First-principles data

| formula | functional | remark | VBO (film − the substrate) [eV] | CBO (film − the substrate) [eV] | measured |
|---|---|---|---|---|---|
| silica(001) [P41212] grown on rhombohedral RbLaO2(10-14) | r2SCAN+rVV10 with HSE06 band edges | - | -3.81 | -1.00 | - |
| Fm-3m Rb2PbCl6(111) on P63/mmc MoTe2(0001) | r2SCAN+rVV10 with HSE06 band edges | - | -1.89 | -0.82 | - |
| tetragonal Si3Ge(110) [diamond structure (100)] grown on tetragonal zinc silicon arsenide (100), lattice match 3 | r2SCAN+rVV10 with HSE06 band edges | not checked against measurements | -0.06 | -0.93 | - |
| rhombohedral boron subphosphide (01-12) grown on orthorhombic InGaN2(100) [wurtzite (11-20)] | r2SCAN+rVV10 with HSE06 band edges | - | 0.35 | 1.96 | - |
| hexagonal indium nitride (11-20) grown on cubic gallium arsenide (110) | r2SCAN+rVV10 with HSE06 band edges | this method missed its lab check | -0.90 | -1.52 | the interface of InN with GaAs: valence band offset = 0.94 eV (in size, (111) face, InN on GaAs(111), type II, photoemission), conduction band offset = 1.66 eV (in size, (111) face, InN on GaAs(111), type II, photoemission) |
| Fm-3m CrN(100) on R3m GeTe(11-20) | r2SCAN+rVV10 with HSE06 band edges | - | -0.56 | 0.36 | - |
| rhombohedral strontium cyanamide (01-12) grown on hexagonal lithium peroxide (11-20) | r2SCAN+rVV10 with HSE06 band edges | - | 1.06 | 1.10 | - |
| cubic indium phosphide (110) grown on cubic TiPtGe(110) | r2SCAN+rVV10 with HSE06 band edges | - | -1.06 | -1.18 | - |
| cubic gallium arsenide (110) grown on tetragonal AlGaAs2(112) [zincblende (110)], lattice match 2 | r2SCAN+rVV10 with HSE06 band edges | not checked against measurements | 0.29 | -0.15 | the interface of GaAs with Ga0.5Al0.5As: valence band offset = 210 meV (in size, deduced from two-dimensional hole gas at modulation-doped heterojunction) |
| rhombohedral RbDyO2(10-14) grown on zinc-blende aluminum antimonide (110) | r2SCAN+rVV10 with HSE06 band edges | 4f levels left out | -2.76 | 0.72 | - |
| monoclinic SrBi2O4(100) grown on rhombohedral Ga7Te10(01-12) | r2SCAN+rVV10 with HSE06 band edges | - | -1.32 | 0.73 | - |
| F-43m SiGe(110) on P-4m2 Si3Ge(112) [diamond structure (110)] | r2SCAN+rVV10 with HSE06 band edges | - | 0.22 | 0.40 | - |
| R-3 MgPdF6(01-12) on Ibam SiS2(100) | r2SCAN+rVV10 with HSE06 band edges | - | -3.10 | -2.74 | - |
| cubic germanium(110) grown on tetragonal cadmium silicon arsenide (110) | r2SCAN+rVV10 | not checked against measurements | 0.80 | 0.05 | - |
| I41/a BaWO4(001) on Cmc21 Rb2Se3(010) | r2SCAN+rVV10 with HSE06 band edges | - | -3.89 | 0.78 | - |
| tetragonal AlInP2(112) [zincblende (110)] grown on tetragonal InGaP2(112) [zincblende (110)], lattice match 2 | r2SCAN+rVV10 with dielectric-dependent hybrid r2SCAN band edges | not checked against measurements | -0.30 | 0.17 | - |